Computed values

| Formula | Space group | Method | Film's extinction coefficient k at 248 nm | Film's refractive index n at 248 nm |
|---|---|---|---|---|
| rhombohedral Re3Ru2OsB9 | R3m | r2SCAN, with independent particles | 2.36 | 2.89 |
| tetragonal BaOsIrB2 | I-4m2 | r2SCAN, with independent particles | 1.63 | 2.66 |
| tetragonal rhodium orthovanadate | P43 | r2SCAN with the gap of HSE06, with independent particles | 1.47 | 2.67 |
| orthorhombic TaW4H | Cmcm | r2SCAN+D4, with independent particles | 3.10 | 3.24 |
| tetragonal Ta5Al3 | P-4m2 | r2SCAN, with independent particles | 2.53 | 2.04 |
| Cu4Co3RhO8 | R-3m | r2SCAN+U with the gap of HSE06, with independent particles | 1.34 | 3.11 |
| monoclinic SrPbTi2S6 | P21/m | r2SCAN with the gap of HSE06, with independent particles | 1.90 | 2.74 |
| columbite-type cadmium metavanadate | - | r2SCAN+U with the gap of HSE06, with independent particles | 1.75 | 2.84 |
| Sb12SiO20 | I23 | r2SCAN with the gap of HSE06, with independent particles | 1.07 | 2.84 |
| MgRh3Al2 | P4/mmm | r2SCAN, with independent particles | 1.30 | 1.84 |
| cubic La6Ni6P16S | I-43m | r2SCAN, with independent particles | 2.23 | 2.56 |
| monoclinic Ti3V2O11 | C2/c | r2SCAN+U with the gap of HSE06, with independent particles | 1.72 | 2.86 |